Calculated properties

K2SrCdBiSb (Pmc21)
functional: r2SCAN+rVV10
electrons per atom (filled shells, Bi 6p): 4.7
band centre from the valence band top (filled shells, Bi 6p): -1.31 eV
electrons per atom (filled shells, Sb 5s): 1.8
band centre from the valence band top (filled shells, Sb 5s): -8.51 eV
electrons per atom (filled shells, Sb 5p): 4.8
band centre from the valence band top (filled shells, Sb 5p): -1.46 eV